NbMoCu [P4/nmm, no. 129] / DFT (PBEsol) / bulk modulus K: 212 GPa
ordered Mg0.2Cd0.2Zn0.6Se [Imm2, no. 44] / r2SCAN meta-GGA / enthalpy of formation: -0.9 eV atom⁻¹